compound	symmetry	system	theory	remark	result
CoNi2Ga3	P4/mmm	at 6 GPa	HSE	-	frequency of the lowest Γ-point optical mode (negative values denote imaginary frequencies) 113.8 cm⁻¹
NaK2OCl	P4/mbm	-	SevenNet-l3i5 (machine-learned potential)	-	VRH shear modulus G 14.40 GPa; isotropic Young's modulus in the Voigt–Reuss–Hill (VRH) scheme 35.40 GPa; C11 36.35 GPa; C12 17.82 GPa; C13 9.45 GPa; C33 50.35 GPa
WNi3Zn2	P4/mmm	-	PBEsol+DMFT	-	largest persistent d-electron local moment in the paramagnet 0.059 μ_B; largest instantaneous d-shell magnetic moment 0.995 μ_B; quasiparticle mass enhancement 1/Z 1.211
Hf2CSe MAX phase	-	-	SevenNet-0 (machine-learned potential)	without LO-TO splitting	highest phonon wavenumber at q = 0 (without LO–TO splitting) 436 cm⁻¹
PbMgBiH	P4/nmm	-	HSE	-	volume 23.0 Å³ per atom
Fr2RbH3	I4/mmm	(100) in-plane biaxial strain of -3%, no out-of-plane cell relaxation	SG4	-	frequency of the lowest Γ-point optical mode (negative values denote imaginary frequencies) 23.55 cm⁻¹
Ba3GaN3	P63/m	-	r²SCAN	-	a-axis length 8.010 Å; unit cell dimension c 5.765 Å; theoretical density 5.430 g/cm^3; ⟨dNN⟩ 2.235 Å
RhAg2Ga	P4/mmm	-	PET-MAD-S 1.6 (machine-learned potential)	-	VRH shear modulus G 51.09 GPa; isotropic Young's modulus in the Voigt–Reuss–Hill (VRH) scheme 135.2 GPa; C11 181.7 GPa; C12 142.8 GPa; C13 86.86 GPa; C33 167.7 GPa
ZnCdSSe	Pmc21	-	PET-MAD-S 1.6 (machine-learned potential)	-	formation energy -0.87 eV atom⁻¹
Cd4SnSe5	I4/mmm	-1% uniaxial deformation along [110]	GGA-PBEsol	-	calculated VBM–CBM gap 0.00 eV
ScRhPt2	P4/mmm	-	N12-SX	-	volume 15.3 Å³ per atom
FeAs2O	Pmc21	-2.4% uniaxial deformation along [100]	r²SCAN+D3(BJ)	-	longest O–X distance (X = first-shell neighbor) 1.915 Å; average strain perpendicular to the loading direction 0.824 %